Simulation summary

formula & case & method & remark & result \\
\hline
gas-phase DEA reaction AlClBr + e⁻ → AlBr + Cl⁻ & - & r2SCAN-D4//ωB97X-D3(BJ) & not checked against measurements & 0 K thermochemical threshold energy -0.22 eV \\
pre-reaction complex of the gas-phase ligand exchange NbBr$_5$ + Al(CH$_3$)$_3$ → Nb(CH$_3$)Br$_4$ + Al(CH$_3$)$_2$Br & total electron spin 0 & r2SCAN-D4//ωB97X-D3(BJ) & not checked against measurements & H(298 K) − ΣH(free reactants, 298 K) -26.1 kJ mol⁻¹ \\